Compound	Symmetry	Case	lab value	Method	Remark	Result
L10 VIr	P4/mmm	(110)-oriented surface, 9.6 Å slab	-	PBE	-	DOS near EF (about ±0.2 eV) 1.138 states/eV per atom
Pd₂Si	I4/mmm	neutral silicon-on-palladium antisite defect (SiPd), biaxially strained by +1.5% in the (001) plane, cell of 24 atoms	-	PBEsol	-	DOS near EF (about ±0.4 eV) 0.453 states/eV per atom
Ag₃Au	R3̄m	-	-	PBE	-	unit-cell edge length a 2.940 Å; lattice parameter c 28.58 Å; calculated density 12.12 g/cc; avg. NN distance rNN 2.921 Å; minimum nearest-neighbour distance 2.917 Å
CdPSe₃	R3̄	sheet, layer count 1	bulk CdPSe3 (rhombohedral, R-3): band gap = 2.28 eV	PBE0@PBE	-	computed band gap Eg 3.0 eV
ordered In₀.₅Ga₀.₅AlO₃	R3	tin substituting for gallium (SnGa), substitution level 1/4	-	LDA	doubtful	net μ_spin per cell 0.377 μ_B; largest atomic spin magnetic moment 0.083 μ_B
RuNi2Si6	P-3m1	(10-10) surface, 10.0 Å film	-	BLYP	doubtful: it includes the strain energy of another functional's geometry	surface energy 0.8 J/m^2
SnNi	Pnma	(001)-oriented surface, 8.7 Å slab	-	PBEsol	-	surface energy 1.2 J/m^2
3R-WS2	R3m	sheet, 1 layer	-	optB88-vdW	-	conduction band minimum below the vacuum level 4.2 eV
BiSbTa₂Se₈	-	sheet	-	r2SCAN	-	DOS near EF (about ±0.4 eV) 0.224 states/eV per atom
shandite-type Sn₂Ni₃S₂	R3̄m	titanium substituting for tin (TiSn) (8-fold site), substitution level 1/8	-	PBEsol	doubtful	energy of substitution 0.1 eV
ordered Sn₀.₇₅Si₀.₁₂₅Ge₀.₁₂₅O₂	Immm	-	-	mBJ	-	mh* (harmonic average over directions) 2.022 m₀
AlLaSi	I4₁md	neutral silicon-on-aluminum antisite defect (SiAl), 30-site supercell, all Δμ = 0 relative to the elemental phases	-	TPSS	doubtful: it includes the strain energy of another functional's geometry	defect formation enthalpy ΔHf 0.2 eV
cubic BiNa₃	-	(110)-oriented surface, 16.1 Å slab	-	PBEsol	-	work function 3.3 eV
PtLiAgH2	C2/c	-	-	PBEsol	-	volume 11 Å³/atom
PbCdPd₄La₂	P3̄m1	(101̄0)-oriented surface, 12.1 Å slab	-	PBE	-	DOS near EF (about ±0.2 eV) 0.598 states/eV per atom
AgO₄I	I4̄2m	(100)-oriented surface, 7.8 Å slab	-	RPBE	doubtful: it includes the strain energy of another functional's geometry	surface energy -0.1 J/m^2